Computed values

compound  system  functional  remark  result
Ge(111) terminated by one H atom per outermost Ge atom  reaction Ge-H* + TiCl4 → Ge-TiCl3* + HCl (ligand exchange on a hydrogen-ended surface), periodic surface cell, 1.25 nm²  r2SCAN+rVV10  -  R(H-Cl) in the transition-state geometry, new bond 1.43 Å; R(Ti-Ge) in the transition-state geometry, new bond 2.82 Å; TS bond length of the Ge–H bond that is cleaved 2.06 Å; TS bond length of the Ti–Cl bond that is cleaved 2.54 Å; lower bound on the magnitude of the imaginary frequency at the transition state 203 1/cm
otherwise clean GaAs(001)-c(4×4)α  reaction AsH2C(CH3)3(g) + Cl* → AsHC(CH3)3* + HCl(g) (exchange with a surface group; the molecule's H atom bonds to the surface group's Cl atom, and the rest of the molecule stays on the surface) at a surface Ga atom, an adjacent As H-terminated, middle dimer in its block, cell 1.28 nm²  r2SCAN+rVV10  -  R(H-Cl) in the transition-state geometry, new bond 1.49 Å; TS bond length of the As–H bond that is cleaved 1.86 Å; TS bond length of the Ga–Cl bond that is cleaved 2.59 Å; lower bound on the magnitude of the imaginary frequency at the transition state 437 1/cm
θ-phase TaN(0001) with one monolayer of NH occupying the lattice sites of the next N layer  reaction N-H* + MoO2Cl2 → N-MoO2Cl* + HCl (first ligand exchange), periodic surface cell, 0.89 nm²  r2SCAN+rVV10  its electronic state is in doubt  R(H-Cl) in the transition-state geometry, new bond 1.55 Å; R(Mo-N) in the transition-state geometry, new bond 1.99 Å; TS bond length of the N–H bond that is cleaved 1.51 Å; TS bond length of the Mo–Cl bond that is cleaved 2.79 Å; lower bound on the magnitude of the imaginary frequency at the transition state 1001 1/cm